DFT results

We ran DFT (PBEsol) on migration of the hydrogen interstitial in iridium (path: the lowest for long-range travel) and found that its migration energy barrier is 0.42 eV.
When one impact of a neutral 25 eV F atom on bare Mo(110) slab (incident along the normal, on a line that passes 0.87 Å from Mo at the top and 0.84 Å from Mo 2.1 Å below the top, slab at 0 K, depths below the host's highest atom, negative above it) is calculated with r²SCAN molecular dynamics (remark: one trajectory, not a mean), the projectile depth after 0.5 fs is -2.91 angstrom, the projectile depth after 4.3 fs is -2.28 angstrom, the projectile depth after 7.9 fs is -1.65 angstrom, the projectile depth after 11.8 fs is -1.03 angstrom, the projectile depth after 13.2 fs is -0.86 angstrom and the projectile depth after 17 fs is -0.63 angstrom.
We ran transition-state theory on optB88-vdW//r²SCAN+rVV10 on the reaction C5H4N* + H2 → pyridine + H* at a full inhibitor layer of pyridine (bound by pyridine → C5H4N* + ½ H2; 4.5 per nm²) on bare TiN(100) slab (1.78 nm² cell, gas at 10 Pa) (remark: r2SCAN+rVV10 missed its lab check on layers' densities and losses) and found that its lg(r_net / s⁻¹) per site, competing pathways excluded, T = 150 °C is -4.0, its lg(r_net / s⁻¹) per site, competing pathways excluded, T = 250 °C is -2.7, its lg(r_net / s⁻¹) per site, competing pathways excluded, T = 350 °C is -1.9 and its lg(r_net / s⁻¹) per site, competing pathways excluded, T = 450 °C is -1.2.
We ran r²SCAN+rVV10 on the band of the Si-H stretch of SiH bonded to three Si (one mode per cell) at the reacting site after the step SiH2Cl2(g) → SiHCl2* + H* (at the two atoms of one dimer (bare Si and bare Si)) on bare silicon (001) surface with a 2×1 reconstruction (2.4 nm² cell) (remark: the product may have lower forms) and found that its harmonic vibrational wavenumber ν̃ is 2164 cm-1, its anharmonic wavenumber estimated from a Morse potential is 2083 cm-1 and its harmonic freq. (deuterated, H → D) is 1556 cm-1.
When LiSr2Ge3 (Fmmm) (r2SCAN structure, axes a < b < c) is calculated with HSE06 + Boltzmann transport with a constant mean free path (remark: not checked against measurements), the transverse ordinary magnetoresistance Δρ/ρ0 (three-axis mean, B × mean free path = 100 T·nm) is 0.93 %, the transverse ordinary magnetoresistance Δρ/ρ0 (three-axis mean, B × mean free path = 1000 T·nm) is 43 %, the longitudinal orbital magnetoresistance Δρ/ρ at Bℓ = 100 T nm, averaged over three axes is 0.24 % and the longitudinal orbital magnetoresistance Δρ/ρ at Bℓ = 1000 T nm, averaged over three axes is 3.5 %.
When the reaction Cl* + H* → HCl(g) (recombinative desorption) at the two atoms of one dimer (Si-Cl and C-H) on H-terminated Si(001)-(2×1) except at the reaction site (2.36 nm² cell) is calculated with transition-state theory on HSE06-D3(BJ)//r²SCAN+rVV10 (remark: r2SCAN+rVV10 missed its lab check on barriers; a lower path may exist; the products lie above the transition state), the log10(k/s⁻¹) at 400 °C is -7.2, the log10(k/s⁻¹) at 600 °C is -2.3, the log10(k/s⁻¹) at 800 °C is 0.8 and the log10(k/s⁻¹) at 1000 °C is 3.0.
When the initial uptake of bis(ethylcyclopentadienyl)ruthenium after the inhibitor (dimethylamino)trimethylsilane (100 Pa; a full layer wherever it stays) on bare Ru(0001) versus α-cristobalite SiO2(101) with 4.9 single silanols per nm² (precursor at 10 Pa) is calculated with transition-state theory on rev-vdW-DF2//r²SCAN+rVV10 (no better than guessing on published processes) (remark: this method missed its lab check on sticking probabilities; first steps on ideal surfaces, not a film's selectivity; this approach missed its lab check on selectivity; uptake on Ru(0001) is rough; uptake on hydroxylated cristobalite may be too high), the log10 of the uptake rate on Ru(0001) over that on hydroxylated cristobalite (150 °C) is 40.4, the log10 of the uptake rate on Ru(0001) over that on hydroxylated cristobalite (250 °C) is 32.9 and the log10 of the uptake rate on Ru(0001) over that on hydroxylated cristobalite (350 °C) is 27.8.
We ran LAK with a full core hole on r²SCAN geometries on an O atom (neighbours Zn at 1.95 Å (which has 5 O), In at 2.04 Å (5 O), In at 2.12 Å (6 O); 2.78 Å from the defect) at an O vacancy (charge 0; the missing O was bonded to 4 In; nearest metals In at 2.2 Å, In at 2.2 Å, In at 2.4 Å, In at 2.4 Å and In at 3.1 Å) in a-InGaZnO (In:Ga:Zn = 4:2:3) (remark: such values missed their lab check; a learned potential made the glass) and found that its shift in the O K-edge absorption threshold with respect to the same atom without the defect is -1.00 eV and its O K-edge absorption centroid shift relative to the same atom without the defect is 0.11 eV.